Calculated properties

DFT-HSE06 gives Co3MoW2 (space group Pmm2) (under 1.5 GPa pressure) a calculated band gap of 0.0 eV. DD-r2SCANH gives GaAlS2Se (space group Cmc21) (biaxially strained by -1.6% in the (010) plane) a calculated band gap of 3.7 eV. DFT-HSE06 predicts that ZnHgSn2S4 (space group R3m) has a calculated band gap of 1.0 eV. LAK predicts that SnNiLa2O6 (space group P4/mmm) (under 1.5 GPa pressure) has a calculated band gap of 0.5 eV. BLYP predicts that TaIrNi2 (space group P4/mmm) has a calculated band gap of 0.0 eV. vdW-DF2 gives Tl5Ir2Ba (space group Immm) (under 1.5 GPa pressure) a calculated band gap of 0.0 eV. B3PW91 gives CH4N2Se (space group Pmc21) (using the CH4N2S cell parameters) (remark: doubtful: a control may not isolate what it is meant to, or may not be quite as described) a calculated band gap of 4.3 eV. TPSS predicts that Co4STe3 (space group P4mm) has a calculated band gap of 0.0 eV. DFT-HSE06 predicts that In2Pt12ZrHf (space group I4/mmm) has a calculated band gap of 0.0 eV. r2SCAN+rVV10 gives NiTiSi3 (space group Cmmm) a calculated band gap of 0.0 eV. rSCAN predicts that Cd3SnTe4 (space group Pm-3m) (+1.5% shear strain between [110] and [001]) has a calculated band gap of 0.0 eV. DFT-r2SCAN predicts that InPd5Zr4 (space group P4/mmm) (-1% [110] uniaxial strain) has a calculated band gap of 0.0 eV. DFT-r2SCAN gives PbAg2SiSe2Te2 (space group C2) a calculated band gap of 0.8 eV. SOGGA11 predicts that Sc2TiO5 (space group Cmcm) (+2.4% biaxial strain in the (001) plane, other dimensions held) has a calculated band gap of 3.2 eV. DFT-PBEsol predicts that Cr2CoSe4 (space group C2/m) (biaxially strained by +3% in the (001) plane) has a calculated band gap of 0.0 eV. r2SCAN+rVV10 gives Sn3Cd3Se2Te4 (space group Cm) (on the lattice of Sn3Ge3Se2Te4) a calculated band gap of 0.0 eV.